Formula	Space group	Case	Method	Result
rhombohedral TaLiB2O6	R-3	temperature: 300	Boltzmann equation in PET-MAD, on a structure that the potential relaxed and DFT didn't	mean relative phonon linewidth at room temperature (BTE, machine-learning potential) 13.55 %
tetragonal magnesium nickel oxide (MgNiO2)	P4/mmm	temperature: 300, grain: 20	Boltzmann equation in PET-OMat, on a structure that the potential relaxed and DFT didn't	mean relative phonon linewidth at room temperature (BTE, machine-learning potential) 1.56 %; relative weight of the Wigner coherence term in κ_lat at room temperature (BTE with an ML interatomic potential) 0.98 %; proportion of heat-carrying phonon scattering due to 4-phonon interactions at room temperature (Peierls-Boltzmann equation, machine-learning force field) 8.4 %; phonon mean free path at 50% cumulative lattice thermal conductivity at room temperature (BTE, machine-learning potential) 219.3 nm
monoclinic RuCoLaPbO6	Pc	temperature: 300	Boltzmann equation in PET-MAD, on a structure that the potential relaxed and DFT didn't	mean relative phonon linewidth at room temperature (BTE, machine-learning potential) 8.63 %
cubic cesium nickel tungsten oxide (Cs2Ni2W3O12)	P2_13	temperature: 300	Boltzmann equation in PET-OMat, on a structure that the potential relaxed and DFT didn't	mean relative phonon linewidth at room temperature (BTE, machine-learning potential) 6.21 %; relative weight of the Wigner coherence term in κ_lat at room temperature (BTE with an ML interatomic potential) 63.01 %; proportion of heat-carrying phonon scattering due to 4-phonon interactions at room temperature (Peierls-Boltzmann equation, machine-learning force field) 17.9 %; phonon mean free path at 50% cumulative lattice thermal conductivity at room temperature (BTE, machine-learning potential) 14.5 nm
orthorhombic BeKCl2F	Pnma	temperature: 300	Boltzmann equation in PET-MAD, on a structure that the potential relaxed and DFT didn't	mean relative phonon linewidth at room temperature (BTE, machine-learning potential) 9.51 %
cubic gadolinium cadmium oxide (Gd2CdO4)	Fd-3m	temperature: 300	Boltzmann equation in PET-OMat, on a structure that the potential relaxed and DFT didn't	mean relative phonon linewidth at room temperature (BTE, machine-learning potential) 2.99 %; relative weight of the Wigner coherence term in κ_lat at room temperature (BTE with an ML interatomic potential) 5.75 %; proportion of heat-carrying phonon scattering due to 4-phonon interactions at room temperature (Peierls-Boltzmann equation, machine-learning force field) 7.0 %; phonon mean free path at 50% cumulative lattice thermal conductivity at room temperature (BTE, machine-learning potential) 41.0 nm
monoclinic silver copper oxide (AgCuO2)	P2_1/c	temperature: 300	Boltzmann equation in PET-MAD, on a structure that the potential relaxed and DFT didn't	mean relative phonon linewidth at room temperature (BTE, machine-learning potential) 1.22 %; relative weight of the Wigner coherence term in κ_lat at room temperature (BTE with an ML interatomic potential) 1.74 %; proportion of heat-carrying phonon scattering due to 4-phonon interactions at room temperature (Peierls-Boltzmann equation, machine-learning force field) 14.6 %; phonon mean free path at 50% cumulative lattice thermal conductivity at room temperature (BTE, machine-learning potential) 15.8 nm
triclinic Mo2TiHfCs2As2O16	P-1	temperature: 300	Boltzmann equation in PET-MAD, on a structure that the potential relaxed and DFT didn't	mean relative phonon linewidth at room temperature (BTE, machine-learning potential) 10.86 %
TlAlGe2O6	I41/a	temperature: 300	Boltzmann equation in PET-MAD, on a structure that the potential relaxed and DFT didn't	mean relative phonon linewidth at room temperature (BTE, machine-learning potential) 8.61 %
hexagonal W2Cs3O6F3	P6_3/mmc	temperature: 300	Boltzmann equation in PET-MAD, on a structure that the potential relaxed and DFT didn't	mean relative phonon linewidth at room temperature (BTE, machine-learning potential) 16.20 %
rhombohedral silver gold sulfide (Ag3Au5S4)	R-3m	temperature: 300	Boltzmann equation in PET-MAD, on a structure that the potential relaxed and DFT didn't	mean relative phonon linewidth at room temperature (BTE, machine-learning potential) 13.90 %
monoclinic rubidium magnesium tin telluride (Rb2MgSnTe4)	C2/c	temperature: 300	Boltzmann equation in PET-MAD, on a structure that the potential relaxed and DFT didn't	mean relative phonon linewidth at room temperature (BTE, machine-learning potential) 12.48 %
cubic tin sulfide (SnS)	P2_13	temperature: 300	Boltzmann equation in PET-MAD, on a structure that the potential relaxed and DFT didn't	mean relative phonon linewidth at room temperature (BTE, machine-learning potential) 8.12 %
wurtzite InN	P63mc	temperature: 300	Boltzmann equation in PET-MAD, on a structure that the potential relaxed and DFT didn't	mean relative phonon linewidth at room temperature (BTE, machine-learning potential) 0.25 %; relative weight of the Wigner coherence term in κ_lat at room temperature (BTE with an ML interatomic potential) 0.07 %; proportion of heat-carrying phonon scattering due to 4-phonon interactions at room temperature (Peierls-Boltzmann equation, machine-learning force field) 10.2 %; phonon mean free path at 50% cumulative lattice thermal conductivity at room temperature (BTE, machine-learning potential) 256.1 nm
monoclinic nickel chromium oxide (NiCr2O7)	P2_1	temperature: 300	Boltzmann equation in PET-OMat, on a structure that the potential relaxed and DFT didn't	mean relative phonon linewidth at room temperature (BTE, machine-learning potential) 5.13 %; relative weight of the Wigner coherence term in κ_lat at room temperature (BTE with an ML interatomic potential) 30.95 %; proportion of heat-carrying phonon scattering due to 4-phonon interactions at room temperature (Peierls-Boltzmann equation, machine-learning force field) 34.0 %; phonon mean free path at 50% cumulative lattice thermal conductivity at room temperature (BTE, machine-learning potential) 7.5 nm
hexagonal intermetallic YNiBi	P6_3mc	temperature: 300	Boltzmann equation in PET-MAD, on a structure that the potential relaxed and DFT didn't	mean relative phonon linewidth at room temperature (BTE, machine-learning potential) 1.02 %; relative weight of the Wigner coherence term in κ_lat at room temperature (BTE with an ML interatomic potential) 5.97 %; proportion of heat-carrying phonon scattering due to 4-phonon interactions at room temperature (Peierls-Boltzmann equation, machine-learning force field) 5.2 %; phonon mean free path at 50% cumulative lattice thermal conductivity at room temperature (BTE, machine-learning potential) 19.2 nm
monoclinic HgRb2GeTe2Se2	C2/c	temperature: 300	Boltzmann equation in PET-MAD, on a structure that the potential relaxed and DFT didn't	mean relative phonon linewidth at room temperature (BTE, machine-learning potential) 14.80 %
trigonal mercury telluride (HgTe)	P3_121	temperature: 300	Boltzmann equation in PET-MAD, on a structure that the potential relaxed and DFT didn't	mean relative phonon linewidth at room temperature (BTE, machine-learning potential) 10.36 %
monoclinic intermetallic KBi	P2_1/c	temperature: 300	Boltzmann equation in PET-MAD, on a structure that the potential relaxed and DFT didn't	mean relative phonon linewidth at room temperature (BTE, machine-learning potential) 4.38 %
VO2(M1)	P21/c	temperature: 300	Boltzmann equation in PET-OMat, on a structure that the potential relaxed and DFT didn't	mean relative phonon linewidth at room temperature (BTE, machine-learning potential) 2.54 %; relative weight of the Wigner coherence term in κ_lat at room temperature (BTE with an ML interatomic potential) 3.66 %; proportion of heat-carrying phonon scattering due to 4-phonon interactions at room temperature (Peierls-Boltzmann equation, machine-learning force field) 5.9 %; phonon mean free path at 50% cumulative lattice thermal conductivity at room temperature (BTE, machine-learning potential) 15.6 nm
cubic rubidium nickel chromium oxide (Rb2Ni2Cr3O12)	P2_13	temperature: 300	Boltzmann equation in PET-OMat, on a structure that the potential relaxed and DFT didn't	mean relative phonon linewidth at room temperature (BTE, machine-learning potential) 9.56 %
Cs4CuCdSnSb	Pmma	temperature: 300	Boltzmann equation in PET-MAD, on a structure that the potential relaxed and DFT didn't	mean relative phonon linewidth at room temperature (BTE, machine-learning potential) 5.27 %
Tl2Pd3Se4	Fmmm	temperature: 300	Boltzmann equation in PET-MAD, on a structure that the potential relaxed and DFT didn't	mean relative phonon linewidth at room temperature (BTE, machine-learning potential) 9.20 %
rhombohedral BaCs2Se2O6	R-3m	temperature: 300	Boltzmann equation in PET-MAD, on a structure that the potential relaxed and DFT didn't	mean relative phonon linewidth at room temperature (BTE, machine-learning potential) 18.80 %
monoclinic cesium tin oxide (Cs4SnO4)	P2_1/c	temperature: 300	Boltzmann equation in PET-MAD, on a structure that the potential relaxed and DFT didn't	mean relative phonon linewidth at room temperature (BTE, machine-learning potential) 8.70 %
Bi4CuSnIr7Te3Se8	R3	temperature: 300	Boltzmann equation in PET-MAD, on a structure that the potential relaxed and DFT didn't	mean relative phonon linewidth at room temperature (BTE, machine-learning potential) 8.12 %
MgMoO4	P21/c	temperature: 300	Boltzmann equation in PET-MAD, on a structure that the potential relaxed and DFT didn't	mean relative phonon linewidth at room temperature (BTE, machine-learning potential) 8.52 %
orthorhombic Cu2Tl2SiSe4	Ibam	temperature: 300	Boltzmann equation in PET-MAD, on a structure that the potential relaxed and DFT didn't	mean relative phonon linewidth at room temperature (BTE, machine-learning potential) 13.63 %
orthorhombic Zn2PI	Pbca	temperature: 300	Boltzmann equation in PET-MAD, on a structure that the potential relaxed and DFT didn't	mean relative phonon linewidth at room temperature (BTE, machine-learning potential) 16.82 %
cubic cesium lead germanide (Cs4PbGe3)	P-43n	temperature: 300	Boltzmann equation in PET-MAD, on a structure that the potential relaxed and DFT didn't	mean relative phonon linewidth at room temperature (BTE, machine-learning potential) 5.92 %; proportion of heat-carrying phonon scattering due to 4-phonon interactions at room temperature (Peierls-Boltzmann equation, machine-learning force field) 11.2 %
hexagonal potassium iodide (KI)	P6_3/mmc	temperature: 300	Boltzmann equation in PET-MAD, on a structure that the potential relaxed and DFT didn't	mean relative phonon linewidth at room temperature (BTE, machine-learning potential) 5.08 %
orthorhombic cesium barium bromide (CsBa2Br5)	Cmcm	temperature: 300	Boltzmann equation in PET-MAD, on a structure that the potential relaxed and DFT didn't	mean relative phonon linewidth at room temperature (BTE, machine-learning potential) 6.56 %